Compound & Space group & Case & Theory & Result \\
\hline
chalcopyrite CuBSe$_2$ & - & - & DFT-r2SCAN & onset of strong absorption (10 per μm) 2.712 eV; reflectance at 589 nm 29.87 %; refractive index at 589 nm 3.410; extinction coefficient at 589 nm 0.002; refractive index at 193 nm 2.717; extinction coefficient at 193 nm 1.726 \\
NaCuIn2Se4 & Fmm2 & - & SCAN & onset of strong absorption (10 per μm) 1.677 eV; reflectance at 589 nm 23.19 %; refractive index at 589 nm 2.616; extinction coefficient at 589 nm 0.740; refractive index at 193 nm 2.259; extinction coefficient at 193 nm 1.705 \\
monoclinic ordered Mg$_{0.5}$Hg$_{0.25}$Zn$_{0.25}$S & Cm & -1.5% isotropic strain within the (010) plane & DFT-r2SCAN & onset of strong absorption (10 per μm) 3.088 eV; reflectance at 589 nm 19.99 %; refractive index at 589 nm 2.599; extinction coefficient at 589 nm 0.200; refractive index at 193 nm 2.646; extinction coefficient at 193 nm 1.526 \\
rhombohedral ordered Ba$_{0.5}$Sr$_{0.5}$TlI$_3$ & R3 & - & PBE0 & onset of strong absorption (10 per μm) 5.192 eV; reflectance at 589 nm 10.05 %; refractive index at 589 nm 1.928; extinction coefficient at 589 nm 0.000; refractive index at 193 nm 2.241; extinction coefficient at 193 nm 1.479 \\
monoclinic LuGaCl$_6$ & C2 & at the lattice parameters of InGaCl$_6$ & TM & onset of strong absorption (10 per μm) 4.185 eV; reflectance at 589 nm 10.63 %; refractive index at 589 nm 1.968; extinction coefficient at 589 nm 0.000; refractive index at 193 nm 2.392; extinction coefficient at 193 nm 0.727 \\
tetragonal Pb$_3$SnSe$_4$ & I4/mmm & - & DFT-HSE06 & onset of strong absorption (10 per μm) 1.437 eV; reflectance at 589 nm 50.14 %; refractive index at 589 nm 5.319; extinction coefficient at 589 nm 1.656; refractive index at 193 nm 0.815; extinction coefficient at 193 nm 1.524 \\
triclinic ordered AuIn$_{0.5}$Al$_{0.5}$S$_{0.5}$Se$_{1.5}$ & P1 & - & DFT-HSE06 & onset of strong absorption (10 per μm) 3.436 eV; reflectance at 589 nm 20.31 %; refractive index at 589 nm 2.641; extinction coefficient at 589 nm 0.000; refractive index at 193 nm 2.095; extinction coefficient at 193 nm 1.868 \\
orthorhombic PbGe$_2$SSe$_2$ & Imm2 & at 6 GPa & LAK & onset of strong absorption (10 per μm) 1.398 eV; reflectance at 589 nm 49.24 %; extinction coefficient at 589 nm 1.964; refractive index at 193 nm 1.066; extinction coefficient at 193 nm 1.995 \\